Task: estimate the PET-OMat-S (machine-learned potential) result for the (001) surface of Nb6Mo5Rh in Immm (6.8 Å film).
Answer: specific surface energy 2.71 J m-2

Q: What does PBEsol give for the (101) face of YTi2S4I in P4/mmm (8.3 Å thick) (remark: doubtful: the cells may differ in a second way, such as a distortion that only some of them made, so their differences needn't come from the stated change)?
A: The specific surface energy is 0.12 J m-2.

Q: What does HSE06 give for the (101) face of TiAu4 in I4/m (16.9 Å thick) (remark: doubtful: it includes the strain energy of another functional's geometry)?
A: The specific surface energy is 1.56 J m-2.

Q: What does WC give for the (100) face of Sc5Co in C2/m (20.3 Å thick) (remark: doubtful: it includes the strain energy of another functional's geometry)?
A: The specific surface energy is 1.33 J m-2.

Task: estimate the r2SCAN+D3(BJ)-ATM result for the (010) face of Mg2ZnO3 in Ama2 (4.0 Å thick).
Answer: specific surface energy 1.07 J m-2

Task: estimate the PBEsol result for the (100) face of RhCo2Ni in I4/mmm (5.4 Å thick).
Answer: specific surface energy 2.80 J m-2

Q: What does HSE06 give for the (100) face of CaPtAl in Pnma (10.6 Å thick) (remark: doubtful: it includes the strain energy of another functional's geometry)?
A: The specific surface energy is 1.24 J m-2.

Task: estimate the BEEF-vdW result for the (010) face of Ti3VC2N2 in Cm (7.4 Å thick) (remark: doubtful: it includes the strain energy of another functional's geometry).
Answer: specific surface energy 2.97 J m-2